Crystal, Symmetry, Theory, Remark, ΔE_mix vs. R-3m Ba3Sc4O9 and R-3m Sr3Sc4O9 [meV atom⁻¹]
BaSr2Sc4O9, R-3m, r²SCAN, doubtful: the cell and its end members may not have kept one structure, -7.366